Simulation summary

formula	symmetry	functional	directionally averaged hole effective mass (harmonic mean) [mₑ]
YSbO<sub>2</sub>S	P3m1	r²SCAN+rVV10	0.547